Simulation summary

Formula & System & Theory & Remark & Result \\
\hline
amorphous InGaZnO4 (cooled at 3 K/ps) & O atom (of a hydroxyl; neighbours Ga at 1.95 Å (which has 5 O), In at 2.14 Å (6 O); H at 0.982 Å; 0.98 Å from the defect) at interstitial H (charge +1; as a hydroxyl; nearest metals Ga at 2.3 Å, Ga at 2.7 Å, In at 2.8 Å, Zn at 2.9 Å and In at 3.0 Å) & r²SCAN with half a core hole & such values missed their lab check; a learned potential made the glass; includes a lasting rearrangement of the glass & shift of the onset of the O K-edge absorption (relative to the same atom without the defect) 1.75 eV; shift of the centroid of the O K-edge absorption (relative to the same atom without the defect) 1.75 eV \\
atomic F adsorbed on amorphous SiO2 with 2.1 OSiMe3 and 2.1 OH per nm² & coverage 0.69 per nm², reacted: on 1 Si, CH3 came loose from the slab, and in the surface 1 Si-C bond opened & ωB97M-V//r²SCAN+rVV10 & not checked against measurements; one small patch, and a learned potential made the glass; the surface is metastable, as it has a lower form; other products may be lower & reactive adsorption energy from the gas (negative if exothermic) -3.06 eV \\